Computed values

| Formula | Method | Remark | φBn [eV] | φBp [eV] |
|---|---|---|---|---|
| NbSi2/GaAs(110) metal-semiconductor junction | r²SCAN with HSE06 band edges | this method failed a lab check: a barrier's change between two contacts on one III–V crystal; this method failed a lab check: a barrier's change between two nitrides or other such compounds on Si or Ge | 0.67 | 0.56 |
| LaPd5/O-terminated diamond(001) metal-semiconductor junction | r²SCAN with HSE06 band edges | this method failed its lab check | 3.57 | 1.72 |